{"compound": "Pt3NiSi4", "space_group": "Pm", "system": "-1% biaxial strain in the (001) plane", "method": "DFT-PBEsol", "distance from Ni to its farthest first-shell neighbor [angstrom]": 2.840, "(001) out-of-plane strain [%]": 1.028}
{"compound": "ZrTiNi2Si4", "space_group": "Pm, monoclinic", "system": "under biaxial strain of +4.5% in the (010) plane", "method": "DFT (LDA)", "distance from Ni to its farthest first-shell neighbor [angstrom]": 2.678, "(010) out-of-plane strain [%]": -3.506}
{"compound": "ordered NiGe0.5Si0.5", "space_group": "Pmc21, orthorhombic", "system": "under biaxial strain of +2.4% in the (001) plane", "method": "DFT-PBEsol", "distance from Ni to its farthest first-shell neighbor [angstrom]": 2.825, "(001) out-of-plane strain [%]": -2.018}
{"compound": "MnNiF4", "space_group": "Cmmm, orthorhombic", "system": "under biaxial strain of +2.25% in the (100) plane", "method": "DFT-PBEsol", "distance from Ni to its farthest first-shell neighbor [angstrom]": 2.049, "(100) out-of-plane strain [%]": -1.270}